DFT results

At the PBEsol ΔSCF on r²SCAN+rVV10 geometries level, a Cl atom (in Cl2HSi; bonded to Si, and to Zn of the surface) of reacted SiHCl3 (split into Cl2HSi (on O and Zn) and Cl (on Ga)) on bare amorphous InGaZnO4 (coverage 0.86 per nm²) (remark: not checked against measurements; one small patch, and a learned potential made the glass; other products may be lower) shows a Cl 2p3/2 core-level shift with respect to Si-bound Cl in gaseous SiHCl3 of -0.42 eV.

According to r²SCAN+rVV10, a rearranged form of bare β-Ga2O3(010), after replacing 0.7 O per nm² by 2 Cl each (1.37 nm² cell) (remark: a rebuilt layer, which a real surface needn't reach) has a mean Bader charge before modification of surface Ga bonded to 1 Cl of the added atoms of 1.92 e, a ⟨q_Bader⟩ after modification, surface Ga coordinated by 1 added Cl of 1.90 e, a dbb(Ga–O), mean over intact back bonds, before modification, surface Ga bonded to 1 added Cl of 1.964 Å and a ⟨d(Ga–O)⟩ of the intact back bonds after modification for surface Ga bonded to 1 of the added Cl atoms of 1.893 Å.

At the HSE06 level, Gd on Si's site in Si2ON2 (Cmc21) (remark: not checked against measurements) shows a 0–0 transition energy for electron capture starting from charge state 0 of 5.52 eV, a relaxation energy E_rel (electron capture, initial charge 0) of 1.46 eV, an average phonon energy ⟨ħω⟩ for electron trapping at a defect of charge 0 of 78 meV, a classical NMP barrier (e⁻ capture, initial charge state 0) of 2.84 eV, a PL peak position for radiative electron capture by the 0 charge state of 4.07 eV and a luminescence band width at 300 K for capture of an electron by the defect with charge 0 of 0.83 eV.

At the DD-r²SCAN level, the Vac_Al–Zr_Al pair in wurtzite aluminium nitride (in its lowest form at each charge) (remark: not checked against measurements) shows a relaxation volume of the defect with charge 0 of 10.3 Å³, a slope of the defect formation energy versus biaxial strain in the (001) plane (tensile positive) for charge state 0 of -380 meV/%, a minimum ∂E_form/∂ε over orientations, uniaxial tension along [100] with lateral relaxation, charge state 0 of -139 meV/% and a maximum ∂E_form/∂ε over orientations, uniaxial tension along [100] with lateral relaxation, charge state 0 of -134 meV/%.

According to RPBE//rev-vdW-DF2, MoF6 adsorbed on Si-terminated tetragonal MoSi2(112) precovered with 9.7 F per nm² (1.24 nm² cell) (remark: the same calculation in rev-vdW-DF2 missed its lab check on clean surfaces; the surface itself rearranges; the layer rearranges into a higher form than its reference, and a lower one may exist; an adsorbed state may be short-lived; a ligand has nearly left the adsorbed molecule; may include a further rebuilding of the surface) has a shift in adsorption energy vs. the clean surface (positive if weaker) of 2.07 eV.

According to transition-state theory on RPBE//r²SCAN+rVV10, the reaction MoCl4* → MoCl3* + Cl* (further dissociation; following MoCl5 → MoCl4* + Cl*; the grafted Mo is bonded to seven Co of the surface) on bare Co(0001) surface (0.84 nm² cell) (remark: not checked against measurements) has a log10 of the rate coefficient for crossing the barrier, in s⁻¹, at 100 °C of 11.2, a log10 of the rate coefficient for crossing the barrier, in s⁻¹, at 200 °C of 11.6, a log10 of the rate coefficient for crossing the barrier, in s⁻¹, at 300 °C of 11.8 and a log10 of the rate coefficient for crossing the barrier, in s⁻¹, at 400 °C of 12.0.

At the r²SCAN+rVV10//rev-vdW-DF2 level, the reaction CHOH* → HCO* + H* on Ru(0001) (remark: the same calculation in rev-vdW-DF2 missed its lab check) shows an energy barrier for the surface reaction from the adsorbed initial state of 0.82 eV.

At the r²SCAN+rVV10//rev-vdW-DF2 level, the reaction AlH(N(CH3)3)* → AlH* + N(CH3)3* on Al-terminated γ-TiAl(110) (remark: this method puts whole depositions too far uphill; the slab's lower magnetic state isn't used) shows a ΔE of reaction with adsorbates at infinite separation of -0.20 eV.

At the transition-state theory on HSE06-D3(BJ)//r²SCAN+rVV10 level, the reaction N-H* + HfCp(NMe2)3 → N-Hf(C5H5)(NMe2)2* + HNMe2 (HfCp(NMe2)3 = (cyclopentadienyl)tris(dimethylamido)hafnium) at a full inhibitor layer of butylamine (bound by BuNH2 → C4H11N*; 1.7 per nm²), less one molecule per cell, on non-crystalline Si3N4 with 4.3 surface NH2 and 4.3 surface NH per square nanometer (1.16 nm² cell, gas at 10 Pa) (remark: not checked against measurements; its edge-sharing tetrahedra may be unusually reactive; one patch of a glass that a learned potential made; the slab has a lower form; with estimated vibrations) shows a log10 of the rate constant from the adsorbed state in s⁻¹ at 250 °C of 1.6.

At the harmonic transition-state theory on RPBE//rev-vdW-DF2 level, the reaction MoCl* → Mo* + Cl* on Mo(321) precovered with 7.2 Cl per nm² (1.11 nm² cell) (remark: the layer rearranges into a higher form than its reference, and a lower one may exist; an adsorbed state may be short-lived; the barrier may be far too high, as the path may not begin at the reactant's lowest pose; the saddle has no imaginary mode on a rigid slab; may be too fast, as any rise to the separated fragments isn't counted) shows a log₁₀ of the forward rate constant kf (s⁻¹) at 200 °C of -0.1, a log₁₀ of the forward rate constant kf (s⁻¹) at 300 °C of 2.2 and a log₁₀ of the forward rate constant kf (s⁻¹) at 400 °C of 3.7.

At the r²SCAN+rVV10 level, t-ZrO2 (space group P42/nmc) with 12.5% V on the cation sublattice and 3.12% compensating cation vacancies per cation site (stress-free, one quasi-random Zr27V4O64 cell) (remark: not checked against measurements; the tetragonal cell is distorted, and is tetragonal only on average) shows a shortest pseudocubic lattice parameter of 5.067 Å, a second-longest pseudocubic lattice parameter of 5.068 Å and a largest of the three pseudocubic cell lengths of 5.257 Å.

At the optB88-vdW//rev-vdW-DF2 level, MgNi2-type TaZn2 (remark: not checked against measurements) shows a harmonic formation free energy at 200 °C of -0.026 eV/atom, a harmonic formation free energy at 300 °C of -0.017 eV/atom and a harmonic formation free energy at 400 °C of -0.009 eV/atom.

At the HSE06 on r²SCAN geometries level, the coherent twin interface on the (111) plane in cubic AlAs (aluminium arsenide) (F-43m) (a rotation twin, under 3% tensile strain along the plane's normal, counting the work against that constant stress) (remark: not checked against measurements) shows a fault energy per unit area of 6.8 mJ/m².

According to HSE06 (relaxed in HSE06), an H at an O vacancy site in amorphous In Ga oxide with In and Ga in the atomic ratio 1:2 (remark: a learned potential made the glass; not checked against measurements; the RPA puts such levels lower in energy; some of its traps are shallow in r2SCAN, and may ionise in a larger cell) has a standard deviation among sites of the thermodynamic charge transition level (+1/-1) of 0.29 eV and a SD of the (+1/-1) CTL over sites, with any downhill hop taken in both charge states of 0.27 eV.

At the PBEsol level, Ru at the Cu(111)/Ti(0001) coincidence interface (one solute atom per 0.66 nm², matched at 4:3 surface cells, rotated by 30°, Ti strained by -0.6% and -0.6%) (remark: the same calculation in r2SCAN missed its lab check; an idealized interface, with no sites tried inside the Ti; the conductor would break within itself first) shows a Rice-Wang embrittlement energy per solute atom, signed negative for embrittlers and positive for cohesion enhancers, solute ending up on the Ti fracture surface of -0.07 eV.

At the RPBE level, atomic Cl adsorbed on bare W(110) (coverage 0.88 per nm²) (remark: the same calculation in r2SCAN+rVV10 missed its lab check) shows an adsorption energy (negative if bound) of -3.72 eV and an adsorption energy E_ads, with ½ E(Cl2) as the adsorbate reference of -2.43 eV.

At the scalar-relativistic CCSD(T) level, a pair of neutral Cl and Fe atoms in vacuum (lowest electronic state found, relative to the separate atoms) (remark: not checked against measurements) shows a two-body interaction energy at 0.5 Å separation of 863.3 eV, a two-body interaction energy at 0.6 Å separation of 500.7 eV, a two-body interaction energy at 0.7 Å separation of 284.5 eV, a two-body interaction energy at 0.8 Å separation of 161.3 eV, a two-body interaction energy at 0.9 Å separation of 96.29 eV and a two-body interaction energy at 1 Å separation of 60.99 eV.

At the r²SCAN+rVV10 level, one HF molecule in a-SiCN:H with 21 at.% H (modeled as Si46N32C26H28) (at one cell's bottleneck, in a ring of 9 Si, 4 C and 5 N atoms, centred 1.35 Å from the nearest atom of the undisturbed glass, closest contact H to H 1.80 Å, at the transition state) (remark: the glass is a bond-switching model; for the intact gas, which may also react with the glass) shows a net Bader charge on the molecule of -0.07 e, an intramolecular bond length of 0.959 Å, a maximum atomic displacement of the glass of 0.85 Å and a strain energy of the glass network of 0.52 eV.

At the optB88-vdW//rev-vdW-DF2 level, the reaction Rh(C2H4)2(Cp)* → Rh(C2H4)2* + (Cp)* on Al/Rh-terminated RhAl(110) (remark: this method puts whole depositions too far uphill) shows a ΔE of reaction with adsorbates at infinite separation of -1.46 eV.

At the r²SCAN ΔSCF level, the metal atom (of those within 4 Å) whose 1s level changes most at an O vacancy (charge +2) in amorphous In-Ga-Zn oxide (In:Ga:Zn = 3:1:2) (remark: not checked against measurements; a learned potential made the glass; some sites include a lasting rearrangement of the glass) shows a site-to-site variation (1σ) in the In 3d core-level shift across the 12 sites where the atom in question is In of 0.22 eV and a site-to-site variation (1σ) in the Zn 2p core-level shift across the 9 sites where the atom in question is Zn of 0.18 eV.

At the harmonic transition-state theory on optB88-vdW//rev-vdW-DF2 level, the reaction SiF* → F* + Si* on Ru/Si-terminated CsCl-type RuSi(110) (remark: the same calculation in rev-vdW-DF2 missed its lab check on barriers) shows a log₁₀ of the forward rate constant kf (s⁻¹) at 200 °C of 2.6, a log₁₀ of the forward rate constant kf (s⁻¹) at 300 °C of 4.3, a log₁₀ of the forward rate constant kf (s⁻¹) at 400 °C of 5.5 and a log10(k_rev/s⁻¹) at 300 °C, per site at unit coverages of 11.0.

According to rev-vdW-DF2//r²SCAN+rVV10, the reaction SiH2* → SiH* + H* (decomposition of an adsorbed fragment; the group's H moves to a surface Si atom that is bonded to its site) bridging neighbouring atoms of two dimers in one row (Si and Ge) on otherwise clean Si(001)-2×1 (2.36 nm² cell) (remark: not checked against measurements) has a ΔE to the best-site product found of -0.63 eV.

According to DD-RSH-CAM, Co_W in 2H-tungsten(IV) selenide (remark: this method missed its lab check on levels) has a 0–0 transition energy for electron capture starting from charge state 0 of 0.97 eV, a relaxation energy E_rel (electron capture, initial charge 0) of 0.08 eV, a PL peak position for radiative electron capture by the 0 charge state of 0.89 eV and a luminescence band width at 300 K for capture of an electron by the defect with charge 0 of 0.15 eV.

According to ωB97M-V//ωB97X-D3(BJ), the gas-phase fragmentation [MnBr(CO)4]⁺ → [MnBr(CO)3]⁺ + CO (remark: not checked against measurements; far from the other functionals) has a ΔE of dissociation at 0 K of 0.38 eV.